First-principles data

| Formula | Case | Method | Remark | ¹⁷O quadrupolar coupling constant C_Q [MHz] |
|---|---|---|---|---|
| a-InGaZnO4 (low density, 5.24 g/cc) | O atom (bonded to 1 In, 1 Ga and 1 Zn at 1.81 to 2.08 Å), quenched structure 1, no defects | r2SCAN with semicore states | such values missed their lab check; a learned potential made the glass | -4.71 |